Computed values

We ran r²SCAN on GeSnZr (Cmcm, no. 63) and found that its C_abs/V of a small sphere in water (400–700 nm) is 9.7 μm²/μm³ and its C_abs/V of a small sphere in water (700–1350 nm) is 4.1 μm²/μm³. We ran r²SCAN on InSr2Zn7 (P-4m2, no. 115) and found that its C_abs/V of a small sphere in water (400–700 nm) is 24 μm²/μm³ and its C_abs/V of a small sphere in water (700–1350 nm) is 4.4 μm²/μm³. When MgZrRh2 (P4/mmm) is calculated with r²SCAN, the C_abs/V of a small sphere in water (400–700 nm) is 14 μm²/μm³ and the C_abs/V of a small sphere in water (700–1350 nm) is 4.0 μm²/μm³. We ran r²SCAN on GeHf2 (P-62m, no. 189) and found that its Im ε_inter at ħω = 3 eV is 9.6 and its Im ε_inter at ħω = 5 eV is 8.9. When LaRh4Bi (F-43m) is calculated with r²SCAN, the mean Bader effective charge QB of La is 1.44 e, the mean Bader effective charge QB of Rh is -0.46 e and the mean Bader effective charge QB of Bi is 0.39 e. We ran r²SCAN on In3La5Y (P63/mcm, no. 193) and found that its lanthanum 5d density of states at the Fermi energy per eV per lanthanum atom is 1.14, its lanthanum 4f density of states at the Fermi energy per eV per lanthanum atom is 0.12, its yttrium 4d density of states at the Fermi energy per eV per yttrium atom is 1.16, its indium 5s density of states at the Fermi energy per eV per indium atom is 0.025 and its indium 5p density of states at the Fermi energy per eV per indium atom is 0.38. We ran r²SCAN+rVV10 on AsBeHRb2 (P21/m, no. 11) and found that its occupation n_1s per H atom is 1.2 and its occupied H 1s band center relative to the valence band maximum is -3.87 eV. When MgMnPd2 (P4/mmm) is calculated with r²SCAN, the magnetization is 0.89 T and the spin polarization of the density of states at the Fermi level is -28 %.